Simulation summary

Q: What does HSE06+D3(BJ) give for ZrSn3Te8 (R-3m, #166)?
A: The E_form is -0.3 eV/atom.

Q: What does r²SCAN+D4 give for BeCuAlSe3 (Cm, #8) (remark: doubtful: it includes the strain energy of another functional's geometry)?
A: The E_form is -0.8 eV/atom.

Task: estimate the r²SCAN+D4 result for LiSrCuCl3F3 (P1, #1) (remark: not the ground state).
Answer: E_form -2.3 eV/atom

Task: estimate the r²SCAN+D4 result for AlGaS2Te (Cc, #9).
Answer: E_form -0.9 eV/atom

Task: estimate the LDA result for LaRuIrB2 (I-4m2, #119).
Answer: E_form -0.6 eV/atom

Q: What does r²SCAN+D3(BJ)-ATM give for Lu2Si2O7 (C2/m, #12)?
A: The E_form is -3.5 eV/atom.

Q: What does r²SCAN give for BaSrTiSeS3 (P21)?
A: The E_form is -2.1 eV/atom.

Q: What does PET-MAD-S 1.6 (machine-learned potential) give for Lu3InC6N12 (R3, #146)?
A: The E_form is -0.7 eV/atom.

Q: What does SevenNet-0 (machine-learned potential) give for Nb2CSb MAX phase (P6_3/mmc, #194)?
A: The E_form is -0.5 eV/atom.

Task: estimate the LDA result for AgCuCdSiSe4 (I-4, #82).
Answer: E_form -0.3 eV/atom

Q: What does PET-OMat-S (machine-learned potential) give for SrMgTi2N4 (P4mm, #99)?
A: The E_form is -1.2 eV/atom.

Q: What does PET-OMat-S (machine-learned potential) give for Rh2CuGe (P4/mmm, #123)?
A: The E_form is -0.3 eV/atom.

Q: What does optPBE-vdW give for TiV3Mo2Ru2N4 (C2, #5)?
A: The E_form is -0.6 eV/atom.

Q: What does PET-OMAD-S (machine-learned potential) give for Ir2Cu (I4/mmm, #139)?
A: The E_form is 0.1 eV/atom.

Q: What does optPBE-vdW give for WMoSi2 (P21/m)?
A: The E_form is -0.1 eV/atom.

Q: What does PET-OMat-S (machine-learned potential) give for LaYGa2Zn2 (P-3m1, #164)?
A: The E_form is -0.6 eV/atom.

Task: estimate the HSE06 result for Na2HgSiSe4 (I-42m, #121).
Answer: E_form -0.8 eV/atom

Task: estimate the MACE-MPA-0 (machine-learned potential) result for LuZrPd2Sb2 (P-3m1, #164).
Answer: E_form -0.8 eV/atom

Task: estimate the r²SCAN+rVV10 result for ordered Ga0.4Al0.6Sb (Imm2, #44) (remark: doubtful: it includes the strain energy of another functional's geometry).
Answer: E_form -0.2 eV/atom

Q: What does MACE-MPA-0 (machine-learned potential) give for K2MgSiS4 (I-42m)?
A: The E_form is -1.2 eV/atom.

Q: What does vdW-DF-cx give for MoRh2Zn (P4/mmm, #123)?
A: The E_form is -0.4 eV/atom.

Q: What does GGA-PBEsol give for LaIn2Al (P4/mmm, #123)?
A: The E_form is -0.4 eV/atom.

Q: What does HSE06 give for ordered Hf0.5Ti0.5As0.5P0.5 (P-6m2, #187) (remark: doubtful: it includes the strain energy of another functional's geometry)?
A: The E_form is -1.3 eV/atom.

Task: estimate the WC result for CsZnP (P6_3/mmc, #194).
Answer: E_form -0.4 eV/atom

Q: What does WC give for TaNbN2 (Pmm2) (remark: doubtful: it includes the strain energy of another functional's geometry)?
A: The E_form is -1.3 eV/atom.

Task: estimate the HSE06 result for Ga5AlP4As2 (P3m1, #156).
Answer: E_form -0.3 eV/atom

Task: estimate the MS-PBEl result for Sc2MoSi5 (I4mm, #107) (remark: doubtful: it includes the strain energy of another functional's geometry).
Answer: E_form -0.2 eV/atom

Q: What does HSE06 give for Ag3In3Te5Se (Cm, #8)?
A: The E_form is -0.3 eV/atom.

Measurements on ZnSe (F-43m) find a formation enthalpy of -163 kJ/mol (stilleite).
Q: What does GGA-PBEsol give for zinc blende ZnSe (F-43m, #216)?
A: The E_form is -0.7 eV/atom.

Q: What does r²SCAN+D3(BJ) give for ZrTeSeCl2 (Cm, #8)?
A: The E_form is -1.5 eV/atom.

Experiment gives BaO2 (I4/mmm) a formation enthalpy of -629.7 kJ/mol (298 K).
Task: estimate the RPA@r²SCAN result for BaO2 (Fm-3m, #225) (remark: doubtful: it includes the strain energy of another functional's geometry).
Answer: E_form -1.4 eV/atom

Q: What does RPA@r²SCAN give for KSrSb (F-43m, #216)?
A: The E_form is -0.9 eV/atom.